With HSE06 hybrid DFT, we obtain for C substituting for N in Y5N (R-3m) (1 in 4) (remark: doubtful: it includes the strain energy of another functional's geometry) a substitutional energy of 2.1 eV.